{"compound": "silicon(IV) oxide (SiO2)", "space_group": "Pna21, No. 33", "system": "neutral hydrogen at an interstitial site, 24-atom cell", "method": "DFT (PBEsol)", "max. displacement of host atoms [Å]": 0.035}
{"compound": "ordered In0.4Al0.6Sb", "space_group": "Cm, No. 8", "system": "neutral indium self-interstitial, 30-atom cell", "method": "DFT (PBE)", "max. displacement of host atoms [Å]": 0.315}
{"compound": "NbWS4", "space_group": "P-6m2, No. 187", "system": "neutral lithium at an interstitial site, 24-atom cell", "method": "PBE+D3(BJ)", "max. displacement of host atoms [Å]": 0.087}
{"compound": "Na2LiRh3O6", "space_group": "C2/m, No. 12", "system": "neutral lithium self-interstitial, 36-atom cell", "method": "r2SCAN meta-GGA", "max. displacement of host atoms [Å]": 1.035}
{"compound": "zinc-blende SiGe", "space_group": "F-43m", "system": "neutral Ge interstitial, 32-atom cell", "method": "DFT (PBE)", "max. displacement of host atoms [Å]": 0.095}